Within r2SCAN on r2SCAN+rVV10 geometries, an F atom (bonded to Ti of the surface) of the adsorbed product of the step MoF6 → MoF5* + F* on bare TiN(100) (coverage 0.86 per nm²) (remark: the program warned about the relaxation's electronic state; may be in another magnetic state; the product may have lower forms; may include a change of magnetic state) is found to have a q_Bader(F) with the core hole (hole charge included) of 0.02 e and a gain in QTAIM electron population of the adsorbate due to the core hole (exaggerates the charge transfer) of 0.48.